DFT results

Within TM, AlGaB2N4 (Cm) ((100) biaxial strain, ε = -0.8%) is found to have a mean atomic volume of 8.2 Å3/atom. Within GGA-PBEsol, Y2ScZn3 intermetallic (P4/mmm) is found to have a mean atomic volume of 20.5 Å3/atom. TiAg2Au intermetallic (Fmmm) was studied in EAM (force field), where its mean atomic volume equals 17.3 Å3/atom. Within DFT-LDA, TiRuCu4 intermetallic (F-43m) is found to have a mean atomic volume of 12.0 Å3/atom. BaMgZn2Al2 intermetallic (P-3m1) was studied in WC, where its mean atomic volume equals 22.3 Å3/atom. InGaTe2 (I4/mcm) (-1% uniaxial strain along [100]) was studied in BEEF-vdW, where its mean atomic volume equals 32.6 Å3/atom. ScTi intermetallic (Pmma) was studied in r²SCAN, where its mean atomic volume equals 20.7 Å3/atom. Within r2SCAN+D3(BJ), CS2 (R-3c) is found to have a mean atomic volume of 26.2 Å3/atom. CaLaAl2Si2 (calcium lanthanum aluminum silicide) (C2/m) was studied in r²SCAN, where its mean atomic volume equals 22.8 Å3/atom. Within GGA-PBEsol, NaPS2 (R3m) is found to have a mean atomic volume of 18.3 Å3/atom. InAlP2 (P3m1) (-1.5% uniaxial strain along [0001]) was studied in DFT-LDA, where its mean atomic volume equals 22.1 Å3/atom. anti-Ruddlesden–Popper Bi2Ca4O was studied in DFT-LDA, where its mean atomic volume equals 24.8 Å3/atom. TaNbWMo intermetallic (I4/mmm) was studied in MACE-MPA-0 (machine-learned potential), where its mean atomic volume equals 17.0 Å3/atom. Cs2KI3 (P-3m1) was studied in DFT-LDA, where its mean atomic volume equals 47.5 Å3/atom. ordered Mg0.4Cd0.6Te (R3m) ((10-10) biaxial strain, ε = -2%) was studied in r²SCAN, where its mean atomic volume equals 34.0 Å3/atom. ordered Mg0.8Cd0.2Se (R3m) was studied in PET-MAD-S 1.6 (machine-learned potential), where its mean atomic volume equals 26.9 Å3/atom. Fr3CsBr4Cl4 (Amm2) was studied in r²SCAN, where its mean atomic volume equals 43.5 Å3/atom. Within vdW-DF3-opt1, YScO3 (yttrium scandium oxide) (Imma) is found to have a mean atomic volume of 12.4 Å3/atom. Within GGA-PBEsol, Cs2TlVSe4 (I-42m) (-1.5% uniaxial strain along [110]) is found to have a mean atomic volume of 34.0 Å3/atom. AuInTe2 (gold indium telluride) (P1) ((001) biaxial strain, ε = +1.6%) was studied in GGA-PBEsol, where its mean atomic volume equals 30.2 Å3/atom. Zn2Cd6SSe7 (P3m1) was studied in r2SCAN+SOC, where its mean atomic volume equals 26.8 Å3/atom. Within HSE12s, Ba2Au4ZnGaIn2 (C222) (+2% biaxial strain in the (001) plane) is found to have a mean atomic volume of 25.4 Å3/atom. Within GGA-PBEsol, BaSr2O3 (barium strontium oxide) (Immm) is found to have a mean atomic volume of 18.2 Å3/atom. Within DFT-LDA, AuCa intermetallic (Cmcm) is found to have a mean atomic volume of 26.2 Å3/atom.